We ran ωB97M-V//ωB97X-D3(BJ) on gaseous CrO(NH2NH)(OH)Cl2 (remark: spin-contaminated; hybrids probably favor this open-shell state too much) and found that its ground-state spin degeneracy 2S+1 is 1.
We ran harmonic transition-state theory on r²SCAN+rVV10//rev-vdW-DF2 on the reaction SiH2Cl2* → SiHCl2* + H* on Si-terminated NiSi2(111) precovered with 15.6 Ni per nm² (1.15 nm² cell) (remark: the same calculation in rev-vdW-DF2 missed its lab check on clean surfaces' barriers) and found that its log10 of the reverse rate constant in s⁻¹ at 300 °C, per site at unit coverages is 11.6 and its reactive sticking coefficient at 300 °C (log10) is 0.0.
When an excess W atom in non-crystalline HfAl2O5 (charge state +3, averaged over the lowest-energy site in each cell) is calculated with DFT (r2SCAN) (remark: a learned potential made the glass), the Bader charge of W is 1.95 e and the total spin moment M_tot is 1 μ_B.
We ran DD-RSH-CAM on potassium substituting for hafnium (KHf) in ordered Hf0.5Zr0.5O2 (P-1, No. 2) (ordered alloy) (remark: a further charge may be stable) and found that its maximum stable charge state is 1 e and its lowest stable net charge is -3 e.
We ran DFT (r2SCAN) on lead interstitial in hydrogenated silicon nitride glass (SiN:H), 20 at.% hydrogen (EF at midgap) (remark: not checked against measurements; the glass is a bond-switching model; no lower charge was tried; the guest binds to a flaw of the glass in some cells) and found that its equilibrium charge state is 0.00 e.
We ran LAK ΔSCF on r²SCAN geometries on a Ga atom (neighbours O at 1.81, 1.82, 1.83 and 2.00 Å; nearest metal In at 2.96 Å; 2.51 Å from the defect) at interstitial H (charge +1; as a hydroxyl; nearest metals Zn at 2.3 Å, Ga at 2.5 Å, Ga at 2.6 Å, In at 2.6 Å and In at 2.9 Å) in amorphous In-Ga-Zn-O (In:Ga:Zn = 2:1:3) (remark: not checked against measurements; a learned potential made the glass; without the cell's charged background, about 0.2 eV higher per unit of positive charge) and found that its Ga 2p XPS binding energy shift vs. the mean over Ga atoms in the defect-free film is -0.16 eV.
We ran hybrid DFT (HSE06) on a near-interface interstitial O atom in the HfO2-on-GaN(0001) stack (d = 3.5 Å into a-HfO2 from interface 1 (GaN Ga face (0001) / HfO2), 3×Hf + 1×O in the 0 state, 4×Hf in the -2 state) (remark: one site in one model) and found that its net spin polarization N↑ − N↓ in charge state -1 is 1 μ_B, its nearest-neighbour distance of the O atom (O–Hf), q = -1 is 2.162 angstrom, its IAO atomic charge of O for the defect in charge state -1 is -0.63 e and its Hirshfeld spin population of the most spin-polarized atom, O, charge state -1 is 0.46 μ_B.
We ran HSE06-D3(BJ)//r²SCAN+rVV10 on the etch reaction PbF2(s) + 2 pyridine(g) → PbF2(py)2(g) (py = pyridine) of crystalline PbF2 (Fm-3m) (remark: only r2SCAN+rVV10 has a lab check's verdict) and found that its total reaction energy per atom removed is 0.98 eV.
When the reaction O-SiF3* + H2O → O-SiF2(OH)* + HF (co-reactant's ligand exchange; following O-H* + SiF4 → O-SiF3* + HF; the grafted Si is bonded to one O of the surface) on (101) face of α-cristobalite (SiO2) bearing 4.9 single silanols (≡Si–OH) per square nanometre (lateral cell size 1.63 nm²) is calculated with transition-state theory on HSE06-D3(BJ)//r²SCAN+rVV10 with a CCSD(T) cluster correction (remark: r2SCAN+rVV10 missed its lab check on barriers; a higher saddle may lie on the way), the base-10 logarithm of the forward reaction rate constant (s⁻¹) from the adsorbed complex at 300 °C is 2.6 and the base-10 logarithm of the forward reaction rate constant (s⁻¹) from the adsorbed complex at 400 °C is 3.8.
When nickel substituting for zirconium (NiZr) in monoclinic zirconium dioxide (P21/c, No. 14) (charge state -1, total spin 1/2, approximate point group C1) is calculated with r²SCAN on HSE06 geometries, the total spin-up minus spin-down population of the Ni atoms is 0.96 electrons, the total spin-up minus spin-down population of the O atoms is 0.02 electrons and the total spin-up minus spin-down population of the Zr atoms is 0.02 electrons.
We ran r²SCAN+rVV10//rev-vdW-DF2 on Ni(iPr-amd) adsorbed on Al-terminated Ni2Al3(10-11) (iPr-amd: N,N'-diisopropylacetamidinate) (remark: the same calculation in rev-vdW-DF2 missed its lab check) and found that its formation energy w.r.t. Ni(s) + CH4(g) + NH3(g) + H2(g) is 5.24 eV.
When the reaction N-H* + Sn(tBu)(NMe2)3 → N-Sn(tBu)(NMe2)2* + HNMe2 (first ligand exchange) on (0001)-oriented beta-Si3N4 with surface concentrations of 6.0 NH2/nm2 and 6.0 NH/nm2 (lateral cell size 1.50 nm²) is calculated with RPBE//r²SCAN+rVV10 (remark: not checked against measurements; includes a rearrangement after desorption), the energy change on desorption of the product molecule (adsorbed → gas) is -1.89 eV.
When the reaction Si-H* + VCl4 → Si-VCl3* + HCl (ligand exchange on a hydrogen-ended surface) on silicon (100)-(2×1) surface, dimer dangling bonds each saturated by one H (lateral cell area of 1.18 nm²) is calculated with transition-state theory on r²SCAN+rVV10 (remark: not checked against measurements), the log10 of the surface reaction rate constant in s⁻¹, starting from the adsorbed state, at 300 °C is 1.9 and the log10 of the surface reaction rate constant in s⁻¹, starting from the adsorbed state, at 400 °C is 3.4.
When the reaction H2O* + F* → HF* + OH* on Ir(211) precovered with 12.8 F per nm² (1.09 nm² cell) is calculated with optB88-vdW//rev-vdW-DF2 (remark: the same calculation in rev-vdW-DF2 missed its lab check on clean surfaces' barriers; the layer rearranges into a higher form than its reference, and a lower one may exist; an adsorbed state may be short-lived), the transition-state energy relative to the separately adsorbed products is 0.02 eV.
When the reactant adduct in the vapor-phase protolysis step NiCl2 + CH3CH2OH → Ni(CH3CH2O)Cl + HCl (S = 1) is calculated with ωB97X-D3(BJ), the Ni–Cl distance (bond broken in the reaction) is 2.14 angstrom, the Mayer bond index of the Ni-Cl bond that the reaction cleaves is 0.96, the H–O distance (bond broken in the reaction) is 0.97 angstrom, the Mayer bond index of the H-O bond that the reaction cleaves is 0.94, the d(Ni–O) for the bond formed by the reaction is 2.02 angstrom and the MBO(Ni–O) for the bond formed during the reaction is 0.37.
When MoF6 at the θ-TaN(0001) surface, fully NH-terminated on the next N sites (molecularly adsorbed at 1.12 per nm²) is calculated with r²SCAN+rVV10 (remark: an idealized termination; a bond of the surface opens), the adsorption-induced deformation energy of the surface is 4.04 eV, the molecular deformation energy on adsorption is 2.91 eV, the interaction energy of the deformed adsorbate and surface is -8.86 eV and the Ec^nl contribution to E_ads is -0.14 eV.